First-principles data

| compound | system | functional | remark | result |
|---|---|---|---|---|
| polar orthorhombic (Pca21) ZrO$_{2}$ with Sc on 12.5% of the cation sites and compensating vacancies on 3.12% of the O sites | (001) film at +2% biaxial strain, one quasi-random Zr28Sc4O62 cell, lowest unconstrained path found for polarization reversal in 32 formula units | HSE06 on r2SCAN+rVV10 geometries | not checked against measurements; the polar phase is strongly distorted; its saddle is one of uniform reversal | polarization switching barrier 14.0 meV per formula unit |
| HfO$_{2}$:(La,P) in the polar Pca2₁ phase, on 6.25% and 6.25% of cation sites respectively | stress-free, one quasi-random Hf28La2P2O64 cell, lowest unconstrained path found for polarization reversal in 32 formula units | r2SCAN+rVV10 | not checked against measurements; the polar phase is strongly distorted | polarization switching barrier 22.1 meV per formula unit |
| polar orthorhombic (Pca21) Hf0.5Zr0.5O2 with Sr on 3.12% of the cation sites and compensating vacancies on 1.56% of the O sites | (111) film at +1% biaxial strain, one quasi-random Zr16Hf15SrO63 cell, uniform polarization reversal with oxygen crossing the cation planes, through Pbcm | DFT-LDA | not checked against measurements | polarization switching barrier 152.3 meV per formula unit; energy of the polarization-reversed state with respect to the starting state, for a fixed dopant arrangement 0.6 meV per formula unit; c-axis spontaneous polarization, half the polarization change on switching 66.3 μC/cm² |
| polar orthorhombic (Pca21) HfO2 with Mg on 3.12% of the cation sites and Mo on 3.12% of the cation sites | stress-free, one quasi-random Hf30MgMoO64 cell, lowest unconstrained path found for polarization reversal in 32 formula units | r2SCAN meta-GGA | not checked against measurements | polarization switching barrier 52.2 meV per formula unit |
| Ce-substituted Pca2₁ Hf$_{0.5}$Zr$_{0.5}$O$_{2}$, 12.5% of cation sites | (111) film at +2% biaxial strain, one quasi-random Hf14Zr14Ce4O64 cell, lowest unconstrained path found for polarization reversal in 32 formula units | DFT-LDA | not checked against measurements | polarization switching barrier 11.1 meV per formula unit |
| polar orthorhombic (Pca21) ZrO2 with Mg on 3.12% of the cation sites, compensating vacancies on 1.56% of the O sites and uncompensated vacancies on 3.12% of the O sites | stress-free, one quasi-random Zr31MgO61 cell, uniform polarization reversal with oxygen crossing the cation planes, through Pbcm | r2SCAN meta-GGA | not checked against measurements | polarization switching barrier 132.0 meV per formula unit; energy of the polarization-reversed state with respect to the starting state, for a fixed dopant arrangement 15.0 meV per formula unit; c-axis spontaneous polarization, half the polarization change on switching 67.3 μC/cm² |
| polar orthorhombic (Pca21) ZrO$_{2}$ with Ga on 6.25% of the cation sites and compensating vacancies on 1.56% of the O sites | (001) film at -3% biaxial strain, one quasi-random Zr30Ga2O63 cell, uniform polarization reversal with the polar and spacer layers swapping roles | r2SCAN+rVV10 | not checked against measurements | polarization switching barrier 41.9 meV per formula unit; energy of the polarization-reversed state with respect to the starting state, for a fixed dopant arrangement 33.6 meV per formula unit; c-axis spontaneous polarization, half the polarization change on switching 52.6 μC/cm² |
| wurtzite Zn0.67Mg0.33O with Sc on 4.17% of the cation sites and compensating vacancies on 2.08% of the cation sites | stress-free, one quasi-random Zn29Mg16Sc2O48 cell, lowest unconstrained path found for polarization reversal in 48 formula units | DFT (PBEsol) | not checked against measurements | polarization switching barrier 28.5 meV per formula unit |
| ZrO$_{2}$:(La,Mo) in the polar Pca2₁ phase, on 12.5% and 6.25% of cation sites respectively | stress-free, one quasi-random Zr26La4Mo2O64 cell, uniform polarization reversal through the tetragonal structure | DFT-LDA | not checked against measurements; probably an upper bound; the tetragonal structure is distorted | polarization switching barrier 8.6 meV per formula unit |
| wurtzite GaN with Li on 8.33% of the cation sites and Ti on 16.7% of the cation sites | stress-free, one quasi-random Ga36Ti8Li4N48 cell, lowest unconstrained path found for polarization reversal in 48 formula units | HSE06 on r2SCAN+rVV10 geometries | not checked against measurements | polarization switching barrier 73.4 meV per formula unit |
| polar orthorhombic (Pca21) Hf0.5Zr0.5O2 with Sr on 6.25% of the cation sites and Nb on 12.5% of the cation sites | stress-free, one quasi-random Hf13Zr13Nb4Sr2O64 cell, uniform polarization reversal with the polar and spacer layers swapping roles | HSE06 on r2SCAN+rVV10 geometries | not checked against measurements; may be too low, as this method's own top may lie elsewhere; another path to the same state is lower | polarization switching barrier 22.6 meV per formula unit |
| polar orthorhombic (Pca21) ZrO$_{2}$ with In on 6.25% of the cation sites and compensating vacancies on 1.56% of the O sites | (001) film at -2% biaxial strain, one quasi-random Zr30In2O63 cell, uniform polarization reversal through the tetragonal structure | DFT (PBEsol) | not checked against measurements | polarization switching barrier 28.9 meV per formula unit; energy of the polarization-reversed state with respect to the starting state, for a fixed dopant arrangement -0.6 meV per formula unit; c-axis spontaneous polarization, half the polarization change on switching 56.0 μC/cm² |
| polar orthorhombic (Pca21) HfO2 with Gd on 6.25% of the cation sites and compensating vacancies on 1.56% of the O sites | (111) film at +3% biaxial strain, one quasi-random Hf30Gd2O63 cell, uniform polarization reversal with oxygen crossing the cation planes, through Pbcm | DFT-LDA | not checked against measurements | polarization switching barrier 178.1 meV per formula unit; energy of the polarization-reversed state with respect to the starting state, for a fixed dopant arrangement -5.0 meV per formula unit; c-axis spontaneous polarization, half the polarization change on switching 72.9 μC/cm² |
| Hf$_{0.5}$Zr$_{0.5}$O$_{2}$:(Ca,Ta) in the polar Pca2₁ phase, on 6.25% and 12.5% of cation sites respectively | stress-free, one quasi-random Hf13Zr13Ta4Ca2O64 cell, lowest unconstrained path found for polarization reversal in 32 formula units | DFT (PBEsol) | not checked against measurements | polarization switching barrier 38.3 meV per formula unit |
| polar orthorhombic (Pca21) ZrO$_{2}$ with Lu on 6.25% of the cation sites and compensating vacancies on 1.56% of the O sites | (111) film at -2% biaxial strain, one quasi-random Zr30Lu2O63 cell, uniform polarization reversal with oxygen crossing the cation planes, through Pbcm | r2SCAN+rVV10 | not checked against measurements | polarization switching barrier 122.4 meV per formula unit; energy of the polarization-reversed state with respect to the starting state, for a fixed dopant arrangement 6.8 meV per formula unit; c-axis spontaneous polarization, half the polarization change on switching 65.7 μC/cm²; out-of-plane spontaneous polarization 39.1 μC/cm² |
| wurtzite ZnO co-doped with Li (4.17% of cation sites) and Sc (4.17% of cation sites) | stress-free, one quasi-random Zn44Li2Sc2O48 cell, lowest unconstrained path found for polarization reversal in 48 formula units | DFT (PBEsol) | not checked against measurements | polarization switching barrier 54.7 meV per formula unit |
| polar orthorhombic (Pca21) HfO2 with Be on 3.12% of the cation sites and compensating vacancies on 1.56% of the O sites | (001) film at 0% biaxial strain, one quasi-random Hf31BeO63 cell, uniform polarization reversal with the polar and spacer layers swapping roles | r2SCAN meta-GGA | not checked against measurements | polarization switching barrier 46.7 meV per formula unit; energy of the polarization-reversed state with respect to the starting state, for a fixed dopant arrangement -1.2 meV per formula unit; c-axis spontaneous polarization, half the polarization change on switching 45.4 μC/cm² |
| Hf$_{0.5}$Zr$_{0.5}$O$_{2}$:(Sr,Ta) in the polar Pca2₁ phase, on 6.25% and 12.5% of cation sites respectively | stress-free, one quasi-random Hf13Zr13Ta4Sr2O64 cell, uniform polarization reversal through the tetragonal structure | r2SCAN meta-GGA | not checked against measurements | polarization switching barrier 46.5 meV per formula unit; energy of the polarization-reversed state with respect to the starting state, for a fixed dopant arrangement -16.1 meV per formula unit; c-axis spontaneous polarization, half the polarization change on switching 47.6 μC/cm² |
| hexagonal wurtzite AlN having Mg on 12.5% of its cation sites and compensating vacancies on 4.17% of its N sites | stress-free, one quasi-random Al42Mg6N46 cell, lowest unconstrained path found for polarization reversal in 48 formula units | r2SCAN+rVV10 | not checked against measurements | polarization switching barrier 72.0 meV per formula unit |
| polar orthorhombic (Pca21) HfO2 with Nd on 6.25% of the cation sites and compensating vacancies on 1.56% of the O sites | (001) film at -2% biaxial strain, one quasi-random Hf30Nd2O63 cell, lowest unconstrained path found for polarization reversal in 32 formula units | r2SCAN+rVV10 | not checked against measurements | polarization switching barrier 30.1 meV per formula unit |
| polar orthorhombic (Pca21) HfO$_{2}$ with Sc on 6.25% of the cation sites and compensating vacancies on 1.56% of the O sites | (111) film at 0% biaxial strain, one quasi-random Hf30Sc2O63 cell, uniform polarization reversal through the tetragonal structure | DFT-LDA | not checked against measurements | polarization switching barrier 60.7 meV per formula unit; energy of the polarization-reversed state with respect to the starting state, for a fixed dopant arrangement 5.2 meV per formula unit; c-axis spontaneous polarization, half the polarization change on switching 52.9 μC/cm² |
| wurtzite AlN co-doped with Be (12.5% of cation sites) and Ge (12.5% of cation sites) | stress-free, one quasi-random Al36Be6Ge6N48 cell, lowest unconstrained path found for polarization reversal in 48 formula units | r2SCAN meta-GGA | not checked against measurements | polarization switching barrier 77.6 meV per formula unit |
| wurtzite ZnO with Cd on 8.33% of the cation sites | (0001) film at +1% biaxial strain, one quasi-random Zn44Cd4O48 cell, uniform polarization reversal through the layered hexagonal structure | DFT (PBEsol) | not checked against measurements | polarization switching barrier 194.3 meV per formula unit; energy of the polarization-reversed state with respect to the starting state, for a fixed dopant arrangement 0.0 meV per formula unit; c-axis spontaneous polarization, half the polarization change on switching 79.4 μC/cm² |
| polar orthorhombic (Pca21) Hf$_{0.25}$Zr$_{0.75}$O$_{2}$ with La on 12.5% of the cation sites and compensating vacancies on 3.12% of the O sites | stress-free, one quasi-random Zr21Hf7La4O62 cell, lowest unconstrained path found for polarization reversal in 32 formula units | r2SCAN+rVV10 | not checked against measurements; the polar phase is strongly distorted | polarization switching barrier 59.1 meV per formula unit |